r²SCAN run on a Ga vacancy near the interface of pseudomorphic In0.5Ga0.5As on InP(001), 5.2 Å into the In0.5Ga0.5As from interface 1, at a site bonded to 4 As (remark: one site in one model; a metastable level in HSE06; a broken-symmetry spin state; the same calculation in HSE06 missed its lab check) finished: E(-1/-2) − EV, with EV of In0.5Ga0.5As = 0.06 eV
r²SCAN run on Al2O3/In0.5Ga0.5As(110) interface with a nearby arsenic vacancy, 0.6 Å into the In0.5Ga0.5As from interface 1, the upper (110) face of In0.5Ga0.5As against Al2O3, at a site bonded to 1 Al + 2 Ga + 1 In (remark: one site in one model; one charge is only metastable; the same calculation in HSE06 missed its lab check) finished: E(+3/+2) − EV, with EV of In0.5Ga0.5As = -0.34 eV, E(+3/+1) − EV, with EV of In0.5Ga0.5As = -0.49 eV, E(+2/+1) − EV, with EV of In0.5Ga0.5As = -0.63 eV, E(+1/0) − EV, with EV of In0.5Ga0.5As = 0.25 eV